DFT results

formula & space group & method & result \\
\hline
Mn5OF11 & P1, no. 1 & r²SCAN+U & nearest neighbours (Mn–O) 1.84 Å; nearest neighbours (Mn–F) 1.86 Å \\
Sc3Hf4TiN8 & R-3m, no. 166 & r²SCAN & states at Fermi level with spin-orbit coupling 0.26 per eV per atom; cohesive energy with spin-orbit coupling 6.99 eV/atom \\
Ta3Nb4V & P4/mmm & r²SCAN & volume 17.6 Å³ per atom \\
Cs2BaNb2O7 & C2/m & r²SCAN & mean Bader charge (Cs) 0.85 e; mean Bader charge (Ba) 1.59 e; mean Bader charge (Nb) 2.81 e; mean Bader charge (O) -1.27 e \\